* amorphous InGaZnO4, Ga atom (bonded to 5 O; 3.68 Å from the defect) at an O vacancy (charge +2; the missing O was bonded to 2 In and 1 Zn; nearest metals Zn at 2.1 Å, In at 2.2 Å, In at 2.4 Å, Ga at 3.1 Å and Ga at 3.4 Å): DFT-r2SCAN (remark: such values missed their lab check; a learned potential made the glass) C_Q (e²qQ/h) of ⁷¹Ga 15.6 MHz, asymmetry parameter η of the electric field gradient tensor 0.05